According to r²SCAN+U shifted to the HSE06 gap, La3WO7 (space group P21/m) has a refractive index at long wavelengths of 2.20, an electronic permittivity of 4.84, a refractive index at 589 nm of 2.30, a birefringence at long wavelengths of 0.055, a birefringence at 589 nm of 0.185 and an onset of direct absorption at 1 per μm of 2.26 eV.
According to r²SCAN shifted to the HSE06 gap, Ca3N2 (space group Ia-3) has a refractive index at long wavelengths of 2.28, an electronic permittivity of 5.19, a refractive index at 589 nm of 2.48, an onset of direct absorption at 1 per μm of 2.62 eV, a theoretical onset above band gap of 0.57 eV and an onset of direct absorption at 10 per μm of 3.34 eV.
According to r²SCAN shifted to the HSE06 gap, SrCd2O3 (space group Immm) has a refractive index at long wavelengths of 2.12, an electronic permittivity of 4.49, a refractive index at 589 nm of 2.22, a birefringence at long wavelengths of 0.032, a birefringence at 589 nm of 0.033 and an onset of direct absorption at 1 per μm of 2.82 eV.
At the r²SCAN+rVV10 shifted to the HSE06 gap level, C6H4KN3O3S (space group P212121) shows a refractive index at long wavelengths of 1.81, an electronic permittivity of 3.26, a refractive index at 589 nm of 1.86, a birefringence at long wavelengths of 0.268, a birefringence at 589 nm of 0.295 and a Abbe number of 22.
At the r²SCAN+rVV10 shifted to the HSE06 gap level, TlLaSnBr6 (space group P-31c) shows a refractive index at long wavelengths of 2.00, an electronic permittivity of 4.01, a refractive index at 589 nm of 2.08, a birefringence at long wavelengths of 0.053, a birefringence at 589 nm of 0.062 and a Abbe number of 17.
At the r²SCAN+rVV10 shifted to the HSE06 gap level, CdS (space group Pmmn) shows a refractive index at long wavelengths of 2.24, an electronic permittivity of 5.01, a refractive index at 589 nm of 2.43, a birefringence at long wavelengths of 0.092, a birefringence at 589 nm of 0.094 and an onset of direct absorption at 1 per μm of 2.30 eV. When CdS (P63mc) is measured, the refractive index is 2.5 (visible spectrum), the electronic permittivity is 5.38 and the size of the birefringence is 0.03 (single crystal).
At the r²SCAN+rVV10 shifted to the HSE06 gap level, CuIn5Se8 (space group C2) shows a refractive index at long wavelengths of 2.75, an electronic permittivity of 7.56, a refractive index at 589 nm of 3.06, a birefringence at long wavelengths of 0.071, a birefringence at 589 nm of 0.109 and an onset of direct absorption at 1 per μm of 1.13 eV.
According to r²SCAN+rVV10 shifted to the HSE06 gap, NaCaBeCl5 (space group C2/c) has a refractive index at long wavelengths of 1.64, an electronic permittivity of 2.70, a refractive index at 589 nm of 1.66, a birefringence at long wavelengths of 0.007, a birefringence at 589 nm of 0.007 and a Abbe number of 49.
At the r²SCAN+rVV10 shifted to the HSE06 gap level, TlCa2PuBr8 (space group P2/m) shows a refractive index at long wavelengths of 1.81, an electronic permittivity of 3.28, a refractive index at 589 nm of 1.85, a birefringence at long wavelengths of 0.027, a birefringence at 589 nm of 0.028 and an onset of direct absorption at 1 per μm of 4.23 eV.
At the r²SCAN shifted to the HSE06 gap level, Ca2LaTaO6 (space group Pc) shows a refractive index at long wavelengths of 1.97, an electronic permittivity of 3.89, a refractive index at 589 nm of 2.01, a birefringence at long wavelengths of 0.034, a birefringence at 589 nm of 0.037 and a Abbe number of 40.
At the r²SCAN+rVV10 shifted to the HSE06 gap level, Cs3VO3Se (space group P21/m) shows a refractive index at long wavelengths of 1.90, an electronic permittivity of 3.62, a refractive index at 589 nm of 1.96, a birefringence at long wavelengths of 0.073, a birefringence at 589 nm of 0.110 and a Abbe number of 20.
At the r²SCAN shifted to the HSE06 gap level, NpPO4 (space group P21/c) shows a refractive index at long wavelengths of 1.82, an electronic permittivity of 3.33, a refractive index at 589 nm of 1.85, a birefringence at long wavelengths of 0.027, a birefringence at 589 nm of 0.028 and a Abbe number of 51.